First-principles data

At the r2SCAN+D3(BJ) level, the (010) surface of HfTi2SiO8 (space group Cmm2) (9.7 Å film) shows an ionization energy of 7.2 eV. According to DFT (PBEsol), Mg6TiO8 (space group Fm-3m) has an energy of formation of -2.8 eV/atom. According to DFT (r2SCAN), a Li_Cu center in tetragonal LaCu₂Sb₂Se₂O₄ (space group I4/mmm) (1 out of 8) (remark: doubtful: it includes the strain energy of another functional's geometry) has a substitution energy of -1.5 eV. According to vdW-DF2, a 2D sheet of rhombohedral Sc₂CF₂ (space group R3̄m) (layer count 1) has a computed smallest direct gap of 1.483 eV. At the DFT-LDA level, orthorhombic Ti₂NbB₄ (space group Immm) shows a density of states within about 0.4 eV of the Fermi level of 0.331 states/eV per atom. At the DFT (PBEsol) level, the tetragonal HfMoSi₄(110) surface (space group P4/mmm) (6.8 Å thick) shows a work function of 4.1 eV. According to TASK, the (110) surface of CaYAuGe (space group F-43m) (7.5 Å film) (remark: doubtful) has a density of states within about 0.2 eV of the Fermi level of 0.154 states/eV per atom. At the MACE-MPA-0 (machine-learned potential) level, orthorhombic Hf₂ZrCoCu₂Al₃ (space group Amm2) shows a volume of 16 Å³/atom. According to N12, Ti2VPd (space group Ama2) has a computed band gap of 0.0 eV. At the DFT (r2SCAN) level, CdHgSSe (space group P3m1) (remark: doubtful: the gap is so narrow that the bands may be inverted) shows a mean electron mass of 0.04 m_e. According to DFT (r2SCAN), the orthorhombic In₂Sn₅(010) surface (space group Immm) (11.2 Å thick) has a work function of 4.2 eV. At the PET-OMat-S+D3(BJ) (machine-learned potential) level, Pt substituting for Ge in orthorhombic CuGeO3 (space group Pmma) (1 in 8) (remark: not the ground state) shows a substitution energy of 6.0 eV. According to v2-sregTM, rhombohedral Pd₃Te₄ (space group R3̄m) has a density of states within about 0.2 eV of the Fermi level of 0.407 states/eV per atom. According to r2SCAN+SOC, the cubic La₂AuGe(110) surface (space group Fm3̄m) (7.9 Å thick) (remark: doubtful: it includes the strain energy of another functional's geometry) has a surface energy of 0.8 J/m2. According to DFT (r2SCAN), orthorhombic Rb₃TaSe₂Po₂ (space group Fmm2) has a hole mass (harmonic mean over directions) of 0.859 m_e. At the DFT (PBEsol) level, the rhombohedral Zr₆RuIn(101̄0) surface (space group R3̄) (7.0 Å thick) shows a density of states within about 0.2 eV of the Fermi level of 1.300 states/eV per atom. According to DFT-LDA, a film with its surfaces parallel to the (010) planes of TaW₂Mo (ca. 11 Å thick, in the ordered crystal's own setting) has a density of states within about 0.2 eV of the Fermi level of 0.657 states/eV per atom. According to DFT (r2SCAN), monoclinic NaN₃ (space group C2/m) has a mean electron mass of 1.02 m_e. At the DFT (PBEsol) level, the orthorhombic Cd₂ZnSeTe₂(100) surface (space group Cmc2₁) (6.6 Å thick) shows a surface energy of 0.3 J/m2. According to HISS, a neutral Pd_Au center in tetragonal Pd₅Au₂Cu (space group I4/mmm) (32 atoms/cell) has a density of states within about 0.4 eV of the Fermi level of 0.544 states/eV per atom. At the MACE-MPA-0 (machine-learned potential) level, orthorhombic Mg₂ZnCdS₃Se (space group Amm2) shows a volume of 24 Å³/atom. According to DFT (PBEsol), monoclinic MnB₃ (space group C2/m) has a computed band gap of 0.0 eV. According to PBEsol+DMFT, a Ti_Sb center (site 3 of 3) in trigonal SbTe (space group P3̄m1) (1 out of 18) has a largest lasting moment of a d shell in the paramagnet of 0.956 μB and a largest instantaneous moment of a d shell of 1.819 μB. At the DFT (PBEsol) level, tetragonal BaSrLa₂Co₄O₁₀ (space group I4/mmm) shows a computed band gap of 0.0 eV. According to r2SCAN+rVV10, a Zr_Bi center in monoclinic Ba₂BiNbO₆ (space group C2/c) (1 out of 4) has a net spin moment of the cell of 1 μB and a largest spin moment on one atom of 0.381 μB. At the DFT (r2SCAN) level, Tl2SnO3 (space group Pnma) shows a lattice constant a of 10.27 Å, a lattice constant b of 3.247 Å and a lattice constant c of 12.61 Å. According to HSE06+D3(BJ), rhombohedral U₂SO₃Cl₄ (space group R3m) has a shear modulus (Hill average) of 17.57 GPa, a Young's modulus (Hill average) of 43.25 GPa, a highest zone-centre vibration of the computed cell of 1066 cm⁻¹ and a Poisson's ratio (Hill average) of 0.231. At the hybrid DFT (HSE06) level, the tetragonal Mg₂HgZn₂Se₅(100) surface (space group I4̄m2) (4.1 Å thick) shows an electron affinity of 3.4 eV. At the DFT (r2SCAN) level, a neutral Hf vacancy (site 1 of 2) in Hf2Zr2MoC5 (space group R3m) (30-atom cell) (remark: doubtful: the cells may differ in a second way, such as a distortion that only some of them made, so their differences needn't come from the stated change) shows a largest shift of a host atom of 0.197 Å. According to r2SCAN+D3(BJ), a neutral V_Se center (site 3 of 3) in triclinic PdSe₆Br₂ (space group P1̄) (27 atoms/cell) has a computed widest gap near the Fermi level of 0.805 eV and a computed gap between filled and empty levels of 0.805 eV. According to DFT (r2SCAN), the cubic MgTiIrAl(110) surface (space group F4̄3m) (4.4 Å thick) has an ionization energy of 4.2 eV. According to DFT (r2SCAN), the tetragonal GdCoSi₃(100) surface (space group I4mm) (6.0 Å thick) has a work function of 4.2 eV.